Computed values

When a shorted capacitor of polar (Pca21) Hf0.5Zr0.5O2 (001) between O-ended IrO2(100) electrodes (8 cation planes thick, ordered alloy, rutile IrO2 strained to fit the film, abrupt single-domain model, polarization counted from cubic fluorite, with 1/2 O added and 1/2 H added for each outermost cation at its top interface, at the top electrode) is calculated with r²SCAN+rVV10 (remark: this method missed its lab check; sensitive to spin; includes any change in the interface's bonding), the change in the electron barrier on polarization switching (pointing away from the electrode minus toward it) is 0.08 eV and the effective screening length is 0.008 Å. When a wurtzite Al0.67Sc0.33N(0001) capacitor with short-circuited Mo(110) electrodes (8 cation planes thick, ordered alloy with zigzag chains of the rarer cation, bcc Mo strained to fit the film, single domain, with 1/3 O added for each outermost cation at its top interface, at the top electrode) is calculated with RPBE on r²SCAN+rVV10 geometries (remark: the same calculation in r2SCAN+rVV10 missed its lab check; an interface reacted; includes any change in the interface's bonding), the change in the electron barrier on polarization switching (pointing away from the electrode minus toward it) is 0.14 eV. We ran PBEsol with a finer k-mesh on r²SCAN+rVV10 geometries on a ferroelectric Pca2_1 Hf0.5Zr0.5O2(001) film sandwiched between Ti-terminated TiN(111) electrodes under short-circuit conditions (8 cation planes thick, ordered alloy, rock-salt TiN strained to fit the film, single domain, polarization counted from cubic fluorite, with Ge in place of all the outermost cations at its top interface, at the bottom electrode) (remark: the same calculation in r2SCAN+rVV10 missed its lab check; an interface reacted; includes any change in the interface's bonding) and found that its change in the electron barrier on polarization switching (pointing away from the electrode minus toward it) is 0.47 eV.